Y9Sb7O24 (Cmm2) / hybrid DFT (HSE06) / calculated E_g^SOC 3.54 eV